With DFT-LDA, we obtain for a 2D sheet of GeBi2Te4 (space group R-3m) (number of layers: 1) a conduction band minimum below the vacuum level of 4.30 eV. Calculations on the (10-10) face of MgS (space group P63mc) (slab thickness = 10.4 Å) with DFT (PBEsol) yield a conduction band minimum below the vacuum level of 3.65 eV. Calculations on the (100) face of ordered Ge0.8Si0.2 (space group C2/m) (slab thickness 11.5 Å, H-passivated) with DFT-LDA yield a conduction band minimum below the vacuum level of 3.47 eV. With HSE06@PBE, we obtain for a sheet of PbGe3Se4 (remark: doubtful) a conduction band minimum below the vacuum level of 3.46 eV. With HSE06@PBE, we obtain for the (100) face of ordered ZrSn0.5Si0.5O4 (space group I-4m2) (slab thickness = 10.2 Å) a conduction band minimum below the vacuum level of 3.82 eV. Calculations on the (100) face of TiWO5 (space group Pmn21) (slab thickness = 5.7 Å) with revPBE yield a conduction band minimum below the vacuum level of 4.88 eV. With DFT (PBEsol), we obtain for the (110) surface of ThCl4 (space group I41/amd) (17.9 Å film) a conduction band minimum below the vacuum level of 4.48 eV. With PBE+D3(BJ), we obtain for the (110) surface of RbBr (space group Pm-3m) (22.4 Å film) a conduction band minimum below the vacuum level of 1.28 eV. Calculations on the (010) face of ordered AlP0.2As0.6Sb0.2 (space group Cm) (slab thickness = 8.1 Å) with r2SCAN meta-GGA yield a conduction band minimum below the vacuum level of 4.11 eV. Calculations on the (100) face of TiSiO4 (space group Pmn21) (slab thickness = 8.4 Å) with DFT (PBE) yield a conduction band minimum below the vacuum level of 4.11 eV. With HSEsol, we obtain for a sheet of HfTiS4 (space group P2/m) (2 layers) (remark: doubtful: the step to a band edge, which was taken from another method's bands, may not hold here) a conduction band minimum below the vacuum level of 5.52 eV. With r2SCAN meta-GGA, we obtain for the (001) face of Mg2ZnO3 (space group I4/mmm) (slab thickness = 6.3 Å) a conduction band minimum below the vacuum level of 2.01 eV. Calculations on the (11-20) face of LaAgO2 (space group R-3m) (slab thickness = 5.8 Å) with PBE+D3 yield a conduction band minimum below the vacuum level of 1.79 eV. With HSE03, we obtain for the (11-20) face of ordered Hg0.5Zn0.5Se0.5Te0.5 (space group P3m1) (slab thickness = 10.8 Å) a conduction band minimum below the vacuum level of 4.31 eV. Calculations on a thin (110)-oriented layer of BaS (≈11 Å thick, Ba → Pb substitution at the outermost Ba sites) with PW91 yield a conduction band minimum below the vacuum level of 4.64 eV. Calculations on the (110) face of Sc2AlN3 (space group I4/mmm) (slab thickness = 4.4 Å) with DFT (PBE) yield a conduction band minimum below the vacuum level of 2.43 eV. With HSE06@PBE, we obtain for the (010) face of ordered GeS0.25Se0.25Te0.5 (space group Cm) (slab thickness = 4.0 Å) a conduction band minimum below the vacuum level of 3.71 eV. Calculations on the (010) face of Sn2Sb2Se5 (space group Cm) (slab thickness = 5.9 Å) with DFT-LDA yield a conduction band minimum below the vacuum level of 3.97 eV. With HSE06@PBE, we obtain for a 2D sheet of ordered WS0.5Se1.5 (space group Pmn21) (number of layers: 1) (remark: doubtful) a conduction band minimum below the vacuum level of 3.40 eV. With DFT-LDA, we obtain for a 2D sheet of Hf2ZrS6 (space group R-3) (N = 2 layers) a conduction band minimum below the vacuum level of 5.56 eV. Calculations on the (11-20) surface of Cd3SSeTe (space group P3m1) (6.5 Å film) with revPBE yield a conduction band minimum below the vacuum level of 3.59 eV. With r2SCAN meta-GGA, we obtain for the (11-20) surface of In2GaAlSb4 (space group P3m1) (11.2 Å film) a conduction band minimum below the vacuum level of 3.81 eV. Calculations on the (11-20) face of ordered Mg0.4Hg0.2Zn0.4Te (space group R3m) (slab thickness = 6.8 Å) with DFT (PBE) yield a conduction band minimum below the vacuum level of 3.82 eV. Calculations on the (001) face of galena (PbS) (slab thickness = 5.9 Å) with DFT-LDA yield a conduction band minimum below the vacuum level of 3.01 eV. When PbS (Fm-3m) is measured, the electron affinity is 4.6 eV (300 K).